According to r2SCAN+rVV10, the reaction Ru(EtCp)(NC4H4) → Ru(EtCp)* + NC4H4* (Ru(EtCp)(NC4H4) = (ethylcyclopentadienyl)(pyrrolyl)ruthenium) on pristine Mo(110) (surface cell area 1.12 nm²) (remark: not checked against measurements) has a ΔE_rxn (separated reactants → adsorbed products, surface annealed) of -4.67 eV.
At the ωB97M-V//ωB97X-D3(BJ) level, electron attachment to an isolated SnF2(OH) molecule with dissociation into neutral SnF2 and the OH⁻ anion (remark: not checked against measurements) shows a minimum energy thermochemically required for the reaction at 0 K of -0.13 eV.